Simulation summary

Compound; System; Method; Remark; Standard Gibbs energy change at 25 °C [kJ/mol]
aqueous conversion of [Sb(OH)4]⁻ (seesaw, singlet) to [SbO(OH)2]⁻ (trigonal pyramidal, singlet); any H2O consumed or released counted as liquid water; r2SCAN-D4/SMD//B3LYP-D4 with no outer waters; not checked against measurements; 15.4